transition-state theory on optB88-vdW//r2SCAN+rVV10 predicts that the reaction [C6H6N]* + Si2Cl6 → Cl* + [C6H6N]Si(SiCl3)Cl2 at a full inhibitor layer of aniline (bound by aniline → C6H6N* + ½ H2; 4.5 per nm²) on bare TiN(100) (1.78 nm² cell, gas at 10 Pa) (remark: not checked against measurements; a higher saddle may lie on the way; with estimated vibrations) has a log10 of the reaction probability per collision (400 °C) of -21.7.
transition-state theory on r2SCAN+rVV10 predicts that the reaction OH* + OctPO3H2 → C8H18O3P* + H2O (with further changes of bonds; OctPO3H2 = octylphosphonic acid) on non-crystalline HfO2 with 6.7 surface OH groups per square nanometer (surface cell area 2.39 nm², p = 10 Pa) (remark: this method missed its lab check on sticking probabilities; a lower path may exist; no saddle was found; one patch of a glass that a learned potential made; with estimated vibrations) has a log10 of the reaction probability per collision (250 °C) of 0.0.